Computed values

formula & space group & case & theory & result & expt. \\
\hline
RhIrMo$_2$ & No. 139 & - & MACE-MPA-0 (machine-learned potential) & formation energy per atom -0.23 eV/atom & - \\
RuMo & No. 59 & - & MACE-MPA-0 (machine-learned potential) & formation energy per atom 0.09 eV/atom & - \\
InYTe$_2$ & No. 166 & - & SCAN & theoretical E$_{gap}$ 0.27 eV & - \\
ZnTe & P-3m1 & - & PBE0 & theoretical E$_{gap}$ 2.33 eV & ZnTe (F-43m): band gap 2.3 eV (bulk) \\
AlCuNiTi & No. 216 & - & AM05 & DOS near E$_F$ (about ±0.2 eV) 0.513 states/eV per atom; average band velocity magnitude at E$_F$ 3.112 10⁵ m/s & - \\
Ga$_7$PBi$_6$ & No. 119 & - & HSE06 & V/N 30.1 Å³/atom & - \\
1T-VS2 & P-3m1 & +1.12% shear strain between [11-20] and [0001] & HSE06+D3(BJ) & wavenumber of the lowest-lying optical phonon at the Brillouin zone centre (negative if imaginary) 205.8 1/cm & - \\
InCoSi & No. 11 & +3% (010) biaxial strain & WC+SOC & DOS near E$_F$ (about ±0.2 eV) 0.543 states/eV per atom & - \\
WNb$_3$O$_8$ & No. 221 & under uniaxial strain of +2.4% in the [111] direction & PBEsol & DOS near E$_F$ (about ±0.4 eV) 1.038 states/eV per atom; E$_{strained}$ − E$_{unstrained}$ 2.162 meV atom⁻¹; σ$_{uniaxial}$ (tensile > 0) 3.749 GPa & - \\
ThCaRb$_2$O$_4$ & No. 10 & - & r2SCAN & lattice parameter a 6.174 Å; lattice parameter b 3.662 Å; unit-cell parameter c 6.846 Å; density 5.707 g/cm3; mean NN distance 2.487 Å; lattice parameter β (conventional cell) 107.6 degrees & - \\
Al$_3$As$_2$P & No. 44 & - & N12 & v$_L$ (polycrystal) 6.465 km s⁻¹; transverse sound velocity v$_t$ of the polycrystalline aggregate 3.660 km s⁻¹; Debye temperature derived from elastic moduli 436.6 K & - \\
TaNbAsP & Pmm2 & -3% biaxial strain in the (001) plane & HSE06 & DOS near E$_F$ (about ±0.2 eV) 0.103 states/eV per atom; E$_{strained}$ − E$_{unstrained}$ 36.70 meV atom⁻¹; mean in-plane stress σ$_∥$ (positive = tensile) -11.98 GPa & - \\